- Cu2InGaTe4 (I-4): AMSET without the carriers' screening of phonons (r²SCAN's bands fitted to HSE06's, with spin-orbit coupling) AMSET hole drift mobility at T = 900 K 57 cm²/(V s), AMSET thermopower at 900 K for 10¹⁹ cm⁻³ hole doping 407 μV/K, AMSET hole mobility along the second-best axis at 900 K 55 cm²/(V s), intrinsic hole–polar-phonon scattering rate at 900 K 53.4 per ps, relative contribution of polar optical phonons to hole scattering in the pure crystal at 900 K 88 %, electrical conductivity σ computed with AMSET for 10¹⁹ cm⁻³ hole doping at 900 K 75 S/cm
- TiGe2O6 (C2/c, #15): AMSET without the carriers' screening of phonons (r²SCAN's bands fitted to HSE06's, with spin-orbit coupling) AMSET hole drift mobility at T = 900 K 0.0 cm²/(V s), peak thermoelectric power factor (PF) for holes calculated with AMSET at 900 K 1.6 μW/(cm K²), AMSET thermopower at 900 K for 10¹⁹ cm⁻³ hole doping 613 μV/K, p-type zT_max at 900 K for an assumed κ_lat 0.14, AMSET hole mobility along the second-best axis at 900 K 0.0 cm²/(V s), intrinsic hole–polar-phonon scattering rate at 900 K 973.9 per ps
- MgNa2GeTe4 (I-42m, #121): AMSET without the carriers' screening of phonons (r²SCAN's bands fitted to HSE06's, with spin-orbit coupling) AMSET hole drift mobility at T = 900 K 4 cm²/(V s), peak thermoelectric power factor (PF) for holes calculated with AMSET at 900 K 10.6 μW/(cm K²), AMSET thermopower at 900 K for 10¹⁹ cm⁻³ hole doping 514 μV/K, p-type zT_max at 900 K for an assumed κ_lat 0.69, AMSET hole mobility along the second-best axis at 900 K 5 cm²/(V s), intrinsic hole–polar-phonon scattering rate at 900 K 460.9 per ps
- BiLa3S6 (R-3, #148): AMSET without the carriers' screening of phonons (r²SCAN's bands fitted to HSE06's, with spin-orbit coupling) AMSET hole drift mobility at T = 900 K 1 cm²/(V s), peak thermoelectric power factor (PF) for holes calculated with AMSET at 900 K 1.4 μW/(cm K²), AMSET thermopower at 900 K for 10¹⁹ cm⁻³ hole doping 491 μV/K, p-type zT_max at 900 K for an assumed κ_lat 0.12, AMSET hole mobility along the second-best axis at 900 K 1 cm²/(V s), intrinsic hole–polar-phonon scattering rate at 900 K 899.4 per ps
- MoYB4 (Pbam, #55): AMSET without the carriers' screening of phonons (r²SCAN's bands fitted to HSE06's, with spin-orbit coupling) AMSET hole drift mobility at T = 900 K 74 cm²/(V s), peak thermoelectric power factor (PF) for holes calculated with AMSET at 900 K 80.8 μW/(cm K²), AMSET thermopower at 900 K for 10¹⁹ cm⁻³ hole doping 176 μV/K, p-type zT_max at 900 K for an assumed κ_lat 2.56, AMSET hole mobility along the second-best axis at 900 K 38 cm²/(V s), intrinsic hole–polar-phonon scattering rate at 900 K 28.4 per ps
- PbZn2SiAs4 (I-4, #82), temperature: 900, bands: hse06, carriers: holes, doping: 19: AMSET without the carriers' screening of phonons (r²SCAN's bands fitted to HSE06's, with spin-orbit coupling) AMSET hole drift mobility at T = 900 K 80 cm²/(V s), AMSET hole mobility along the second-best axis at 900 K 83 cm²/(V s), relative contribution of polar optical phonons to hole scattering in the pure crystal at 900 K 85 %, intrinsic hole–polar-phonon scattering rate at 900 K 38.4 per ps, hole mobility at p = 10¹⁹ cm⁻³ and 900 K (AMSET) 64 cm²/(V s), electrical conductivity σ computed with AMSET for 10¹⁹ cm⁻³ hole doping at 900 K 104 S/cm
- chalcopyrite zinc tin phosphide (I-42d, #122): AMSET without the carriers' screening of phonons (r²SCAN's bands fitted to HSE06's, with spin-orbit coupling) AMSET hole drift mobility at T = 900 K 51 cm²/(V s), peak thermoelectric power factor (PF) for holes calculated with AMSET at 900 K 67.2 μW/(cm K²), AMSET thermopower at 900 K for 10¹⁹ cm⁻³ hole doping 482 μV/K, p-type zT_max at 900 K for an assumed κ_lat 2.10, AMSET hole mobility along the second-best axis at 900 K 52 cm²/(V s), intrinsic hole–polar-phonon scattering rate at 900 K 60.8 per ps
- Sn2Ba3P4 (P21/c, #14): AMSET without the carriers' screening of phonons (r²SCAN's bands fitted to HSE06's, with spin-orbit coupling) AMSET hole drift mobility at T = 900 K 1 cm²/(V s), peak thermoelectric power factor (PF) for holes calculated with AMSET at 900 K 2.9 μW/(cm K²), AMSET thermopower at 900 K for 10¹⁹ cm⁻³ hole doping 535 μV/K, p-type zT_max at 900 K for an assumed κ_lat 0.23, AMSET hole mobility along the second-best axis at 900 K 1 cm²/(V s), intrinsic hole–polar-phonon scattering rate at 900 K 479.4 per ps
- Zn4P6S18 (C2/m, #12): AMSET without the carriers' screening of phonons (r²SCAN's bands fitted to HSE06's, with spin-orbit coupling) AMSET hole drift mobility at T = 900 K 1 cm²/(V s), peak thermoelectric power factor (PF) for holes calculated with AMSET at 900 K 1.7 μW/(cm K²), AMSET thermopower at 900 K for 10¹⁹ cm⁻³ hole doping 493 μV/K, p-type zT_max at 900 K for an assumed κ_lat 0.15, AMSET hole mobility along the second-best axis at 900 K 1 cm²/(V s), intrinsic hole–polar-phonon scattering rate at 900 K 423.9 per ps
- Sc4C3 (I-43d, #220): AMSET without the carriers' screening of phonons (r²SCAN's bands fitted to HSE06's, with spin-orbit coupling) AMSET hole drift mobility at T = 900 K 81 cm²/(V s), peak thermoelectric power factor (PF) for holes calculated with AMSET at 900 K 32.0 μW/(cm K²), AMSET thermopower at 900 K for 10¹⁹ cm⁻³ hole doping 342 μV/K, p-type zT_max at 900 K for an assumed κ_lat 1.30, AMSET hole mobility along the second-best axis at 900 K 81 cm²/(V s), intrinsic hole–polar-phonon scattering rate at 900 K 84.2 per ps
- scheelite-type BaWO4 (I41/a): AMSET without the carriers' screening of phonons (r²SCAN's bands fitted to HSE06's, with spin-orbit coupling) AMSET hole drift mobility at T = 900 K 0.0 cm²/(V s), peak thermoelectric power factor (PF) for holes calculated with AMSET at 900 K 1.2 μW/(cm K²), AMSET thermopower at 900 K for 10¹⁹ cm⁻³ hole doping 663 μV/K, p-type zT_max at 900 K for an assumed κ_lat 0.10, AMSET hole mobility along the second-best axis at 900 K 0.0 cm²/(V s), intrinsic hole–polar-phonon scattering rate at 900 K 1584.6 per ps
- Mg4ZnSe5 (R3m): AMSET without the carriers' screening of phonons (r²SCAN's bands fitted to HSE06's, with spin-orbit coupling) AMSET hole drift mobility at T = 900 K 2 cm²/(V s), peak thermoelectric power factor (PF) for holes calculated with AMSET at 900 K 3.7 μW/(cm K²), AMSET thermopower at 900 K for 10¹⁹ cm⁻³ hole doping 470 μV/K, p-type zT_max at 900 K for an assumed κ_lat 0.24, AMSET hole mobility along the second-best axis at 900 K 3 cm²/(V s), intrinsic hole–polar-phonon scattering rate at 900 K 432.9 per ps
- ZnCd2MgTe4 (I-4, #82): AMSET without the carriers' screening of phonons (r²SCAN's bands fitted to HSE06's, with spin-orbit coupling) AMSET hole drift mobility at T = 900 K 13 cm²/(V s), peak thermoelectric power factor (PF) for holes calculated with AMSET at 900 K 14.1 μW/(cm K²), AMSET thermopower at 900 K for 10¹⁹ cm⁻³ hole doping 444 μV/K, p-type zT_max at 900 K for an assumed κ_lat 0.78, AMSET hole mobility along the second-best axis at 900 K 13 cm²/(V s), intrinsic hole–polar-phonon scattering rate at 900 K 185.4 per ps
- ZnCd3Se4 (P-43m, #215): AMSET without the carriers' screening of phonons (r²SCAN's bands fitted to HSE06's, with spin-orbit coupling) AMSET hole drift mobility at T = 900 K 7 cm²/(V s), peak thermoelectric power factor (PF) for holes calculated with AMSET at 900 K 14.2 μW/(cm K²), AMSET thermopower at 900 K for 10¹⁹ cm⁻³ hole doping 489 μV/K, p-type zT_max at 900 K for an assumed κ_lat 0.70, AMSET hole mobility along the second-best axis at 900 K 7 cm²/(V s), intrinsic hole–polar-phonon scattering rate at 900 K 279.8 per ps
- Ga3AlN4 (Pm): AMSET without the carriers' screening of phonons (r²SCAN's bands fitted to HSE06's, with spin-orbit coupling) AMSET hole drift mobility at T = 900 K 4 cm²/(V s), peak thermoelectric power factor (PF) for holes calculated with AMSET at 900 K 14.1 μW/(cm K²), AMSET thermopower at 900 K for 10¹⁹ cm⁻³ hole doping 538 μV/K, p-type zT_max at 900 K for an assumed κ_lat 0.76, AMSET hole mobility along the second-best axis at 900 K 4 cm²/(V s), intrinsic hole–polar-phonon scattering rate at 900 K 246.5 per ps
- In2Zn3Se6 (R3, #146): AMSET without the carriers' screening of phonons (r²SCAN's bands fitted to HSE06's, with spin-orbit coupling) AMSET hole drift mobility at T = 900 K 4 cm²/(V s), peak thermoelectric power factor (PF) for holes calculated with AMSET at 900 K 6.1 μW/(cm K²), AMSET thermopower at 900 K for 10¹⁹ cm⁻³ hole doping 474 μV/K, p-type zT_max at 900 K for an assumed κ_lat 0.44, AMSET hole mobility along the second-best axis at 900 K 3 cm²/(V s), intrinsic hole–polar-phonon scattering rate at 900 K 342.3 per ps
- Cd2Cs2S3 (C2/m, #12): AMSET without the carriers' screening of phonons (r²SCAN's bands fitted to HSE06's, with spin-orbit coupling) AMSET hole drift mobility at T = 900 K 0.0 cm²/(V s), peak thermoelectric power factor (PF) for holes calculated with AMSET at 900 K 1.3 μW/(cm K²), AMSET thermopower at 900 K for 10¹⁹ cm⁻³ hole doping 533 μV/K, p-type zT_max at 900 K for an assumed κ_lat 0.11, AMSET hole mobility along the second-best axis at 900 K 0.0 cm²/(V s), intrinsic hole–polar-phonon scattering rate at 900 K 1624.6 per ps
- Ti3Sr2O8 (C2/m, #12): AMSET without the carriers' screening of phonons (r²SCAN's bands fitted to HSE06's, with spin-orbit coupling) AMSET hole drift mobility at T = 900 K 0.0 cm²/(V s), peak thermoelectric power factor (PF) for holes calculated with AMSET at 900 K 1.9 μW/(cm K²), AMSET thermopower at 900 K for 10¹⁹ cm⁻³ hole doping 619 μV/K, p-type zT_max at 900 K for an assumed κ_lat 0.16, AMSET hole mobility along the second-best axis at 900 K 0.0 cm²/(V s), intrinsic hole–polar-phonon scattering rate at 900 K 1104.5 per ps
- BaIn4Se7 (Pmn21): AMSET without the carriers' screening of phonons (r²SCAN's bands fitted to HSE06's, with spin-orbit coupling) AMSET hole drift mobility at T = 900 K 1 cm²/(V s), peak thermoelectric power factor (PF) for holes calculated with AMSET at 900 K 1.6 μW/(cm K²), AMSET thermopower at 900 K for 10¹⁹ cm⁻³ hole doping 492 μV/K, p-type zT_max at 900 K for an assumed κ_lat 0.13, AMSET hole mobility along the second-best axis at 900 K 0.0 cm²/(V s), intrinsic hole–polar-phonon scattering rate at 900 K 1007.2 per ps
- AlInCu2S4 (I-4, #82): AMSET without the carriers' screening of phonons (r²SCAN's bands fitted to HSE06's, with spin-orbit coupling) AMSET hole drift mobility at T = 900 K 5 cm²/(V s), peak thermoelectric power factor (PF) for holes calculated with AMSET at 900 K 20.3 μW/(cm K²), AMSET thermopower at 900 K for 10¹⁹ cm⁻³ hole doping 592 μV/K, p-type zT_max at 900 K for an assumed κ_lat 1.15, AMSET hole mobility along the second-best axis at 900 K 4 cm²/(V s), intrinsic hole–polar-phonon scattering rate at 900 K 244.5 per ps
- LaCdAsO (P4/nmm): AMSET without the carriers' screening of phonons (r²SCAN's bands fitted to HSE06's, with spin-orbit coupling) AMSET hole drift mobility at T = 900 K 7 cm²/(V s), peak thermoelectric power factor (PF) for holes calculated with AMSET at 900 K 14.5 μW/(cm K²), AMSET thermopower at 900 K for 10¹⁹ cm⁻³ hole doping 454 μV/K, p-type zT_max at 900 K for an assumed κ_lat 0.66, AMSET hole mobility along the second-best axis at 900 K 10 cm²/(V s), intrinsic hole–polar-phonon scattering rate at 900 K 349.4 per ps
- PdCa4O6 (R-3c, #167): AMSET without the carriers' screening of phonons (r²SCAN's bands fitted to HSE06's, with spin-orbit coupling) AMSET hole drift mobility at T = 900 K 0.0 cm²/(V s), peak thermoelectric power factor (PF) for holes calculated with AMSET at 900 K 1.5 μW/(cm K²), AMSET thermopower at 900 K for 10¹⁹ cm⁻³ hole doping 647 μV/K, p-type zT_max at 900 K for an assumed κ_lat 0.13, AMSET hole mobility along the second-best axis at 900 K 0.0 cm²/(V s), intrinsic hole–polar-phonon scattering rate at 900 K 1104.2 per ps
- Mg2CdTeSe2 (Cmc21): AMSET without the carriers' screening of phonons (r²SCAN's bands fitted to HSE06's, with spin-orbit coupling) AMSET hole drift mobility at T = 900 K 1 cm²/(V s), peak thermoelectric power factor (PF) for holes calculated with AMSET at 900 K 3.5 μW/(cm K²), AMSET thermopower at 900 K for 10¹⁹ cm⁻³ hole doping 527 μV/K, p-type zT_max at 900 K for an assumed κ_lat 0.28, AMSET hole mobility along the second-best axis at 900 K 1 cm²/(V s), intrinsic hole–polar-phonon scattering rate at 900 K 460.7 per ps
- MgCu2GeTe4 (I-42m, #121), temperature: 900, bands: hse06, carriers: holes, doping: 19: AMSET without the carriers' screening of phonons (r²SCAN's bands fitted to HSE06's, with spin-orbit coupling) AMSET hole drift mobility at T = 900 K 84 cm²/(V s), AMSET hole mobility along the second-best axis at 900 K 81 cm²/(V s), relative contribution of polar optical phonons to hole scattering in the pure crystal at 900 K 82 %, intrinsic hole–polar-phonon scattering rate at 900 K 33.7 per ps, hole mobility at p = 10¹⁹ cm⁻³ and 900 K (AMSET) 64 cm²/(V s), electrical conductivity σ computed with AMSET for 10¹⁹ cm⁻³ hole doping at 900 K 104 S/cm